Simulation summary

With binary-encounter-Bethe (BEB) theory on Hartree-Fock orbitals with an ωB97M-V threshold, we obtain for gaseous SeMe(OSiMe3) (name: methyl(trimethylsiloxo)selenium) (remark: not checked against measurements) a total electron-impact ionization cross section at 70 eV of 19.8 Å², a total electron-impact ionization cross section at 100 eV of 19.2 Å², a total electron-impact ionization cross section at 200 eV of 15.0 Å², a total electron-impact ionization cross section at 500 eV of 8.73 Å² and a total electron-impact ionization cross section at 1000 eV of 5.26 Å². Calculations on gaseous ZrCl2I (name: dichloroiodozirconium) with binary-encounter-Bethe (BEB) theory on G0W0 levels//ωB97X-D3(BJ) (remark: not checked against measurements) yield a total electron-impact ionization cross section at 70 eV of 16.8 Å², a total electron-impact ionization cross section at 100 eV of 15.7 Å², a total electron-impact ionization cross section at 200 eV of 11.8 Å², a total electron-impact ionization cross section at 500 eV of 6.67 Å² and a total electron-impact ionization cross section at 1000 eV of 3.98 Å². Calculations on gaseous SnMe(OH)2 (name: dihydroxo(methyl)tin) with binary-encounter-Bethe (BEB) theory on G0W0 levels//ωB97X-D3(BJ) (remark: not checked against measurements) yield a total electron-impact ionization cross section at 70 eV of 11.3 Å², a total electron-impact ionization cross section at 100 eV of 11.1 Å², a total electron-impact ionization cross section at 200 eV of 8.88 Å², a total electron-impact ionization cross section at 500 eV of 5.26 Å² and a total electron-impact ionization cross section at 1000 eV of 3.20 Å². Calculations on gaseous Cu(OH)(dmap) (name: (1-dimethylamino-2-propoxo)(hydroxo)copper) with binary-encounter-Bethe (BEB) theory on G0W0 levels//ωB97X-D3(BJ) (remark: not checked against measurements) yield a total electron-impact ionization cross section at 70 eV of 22.0 Å², a total electron-impact ionization cross section at 100 eV of 22.5 Å², a total electron-impact ionization cross section at 200 eV of 19.4 Å², a total electron-impact ionization cross section at 500 eV of 12.3 Å² and a total electron-impact ionization cross section at 1000 eV of 7.73 Å².